Calculated properties

When the reaction O-H* + HfCp(NMe2)3 → O-Hf(NMe2)3* + CpH (HfCp(NMe2)3 = (cyclopentadienyl)tris(dimethylamido)hafnium) on a-SiO2 with a surface OH coverage of 4.1 per nm² (1.45 nm² cell) is calculated with optB88-vdW//r2SCAN+rVV10 (remark: r2SCAN+rVV10 missed its lab check on barriers; a lower path may exist; one patch of a glass that a learned potential made; the slab has a lower form), the activation energy from the adsorbed state is 1.38 eV and the ΔETS (vs. separated reactants) is -0.14 eV.